Calculated properties

| compound | system | method | remark | ¹⁷O quadrupolar coupling constant C_Q [MHz] |
|---|---|---|---|---|
| amorphous InGaZnO₄ with a low mass density of 4.75 g cm⁻³ | O atom (bonded to 1 In, 1 Ga and 1 Zn; 3.36 Å from the defect) at interstitial H (charge +1; as a hydroxyl; nearest metals Zn at 2.4 Å, In at 2.5 Å, Zn at 2.8 Å, Zn at 2.9 Å and Ga at 3.2 Å) | LAK on r2SCAN geometries | such values missed their lab check; a learned potential made the glass; includes a lasting rearrangement of the glass | 4.49 |